| formula | symmetry | theory | bulk modulus [GPa] |
|---|---|---|---|
| orthorhombic Zr-Zn-Ga compound Zr₂Zn₂Ga | Cmmm | r2SCAN | 115 |
| orthorhombic Pb₆LaO₇Br | Cmcm | r2SCAN+rVV10 | 31 |
| monoclinic Pd₅Si (palladium silicide) | Cm | r2SCAN | 160 |
| orthorhombic Rh-In-Sn compound Rh₂InSn₂ | Pmmn | r2SCAN | 126 |
| W2RuIr9 | P4/mmm | r2SCAN | 353 |
| trigonal Ca-Pt-In compound Ca₂PtIn₆ | P3̄m1 | r2SCAN | 57 |
| trigonal BiAlTeO₆ | P3̄1c | r2SCAN | 155 |
| rhombohedral SrAl₂As₂O₇ | R32 | r2SCAN | 72 |